## GaAl₂AsBi₂ [P3m1, No. 156]
DFT-r2SCAN results
energy of formation: -0.1 eV/atom

## Ba₄SeTe₃ [Pmmm, No. 47], (001)-plane biaxial strain: -0.8%
SevenNet-l3i5 (machine-learned potential) results
energy relative to the unstrained cell: 0.669 meV/atom
mean in-plane stress, positive in tension: -0.323 GPa

## CoGe (cobalt monogermanide) [Pnma, No. 62], (010)-plane biaxial strain: -3%
DFT-HSE06 results
density of states within about 0.2 eV of the Fermi level: 0.514 states/eV per atom
energy relative to the unstrained cell: 14.99 meV/atom
mean in-plane stress, positive in tension: -4.888 GPa

## Ga3NP2 [Imm2]
PET-OMAD-S (machine-learned potential) results
bulk modulus: 101 GPa

## ZnAgIn₂ [Pm, No. 6]
LDA (VWN) results
remark: doubtful
mean Fermi velocity: 11.11 10⁵ m/s

## WV₂C₂ [R3m, No. 160]
DFT-PBEsol results
phonon-limited resistivity at 300 K: 28 μΩ cm

## PbGeSi4 [Imm2]
PET-OMAD-S (machine-learned potential) results
energy of formation: 0.2 eV/atom

## Ti₄Ta₂C₃ [P3m1, No. 156]
DFT-PBEsol results
remark: without LO-TO splitting
top optical phonon: 656 cm-1

## Ta₂ZrSiC₂ [P6₃mc, No. 186]
HISS results
calculated band gap: 0.0 eV

## Al₂Ga₂N₃As [Cmm2, No. 35]
DFT (LDA) results
volume: 13 Å³/atom

## Heusler AlCu₂Hf
optB88-vdW results
density of states within about 0.2 eV of the Fermi level: 0.304 states/eV per atom
mean Fermi velocity: 7.697 10⁵ m/s

## LaHfGa2 [Cmmm]
revTPSS results
density of states within about 0.4 eV of the Fermi level: 0.801 states/eV per atom

## Sr2AlNbO6 [P4/mmm]
DFT-HSE06 results
volume: 12 Å³/atom

## AlInMgSeS₃ [P1, No. 1]
DFT-PBEsol results
remark: doubtful
hole mass (harmonic mean over directions): 1.239 m_e

## Ga₇PSb₆ [I4̄m2, No. 119], same cell size and shape as Al₇PSb₆
M06-2X results
remark: doubtful
calculated smallest direct gap: 2.951 eV

## Fe3Ni3Ga2 [Fmmm]
DFT-PBEsol results
remark: doubtful: it relaxed to a cell whose proportions differ from the given one's by over 8%
net moment: 1.0 μB/atom